Calculations on the SiH2/Ir(100) adsorption system with rev-vdW-DF2 yield a net charge of the adsorbed species by Bader analysis of 0.74 e, an adsorption-induced work function change at a coverage of one adsorbate per 1.19 nm² of -0.15 eV and a highest harmonic vibrational frequency of the adsorbate of 2120 1/cm.